DFT results

crystal, symmetry, system, functional, frequency below which heat is carried in 100 nm grains (50%) [cm-1], frequency below which heat is carried in 100 nm grains (90%) [cm-1]
rock-salt manganese telluride, -, T = 300 K, r2SCAN+rVV10, 62, 105
BaCa2Y6O12, P-6, T = 300 K, r2SCAN, 95, 224
SnGeVO6, P42nm, at 300 K, r2SCAN+U, 123, 289
Ta2Sb2S7, Imm2, at 600 K, r2SCAN+rVV10, 44, 113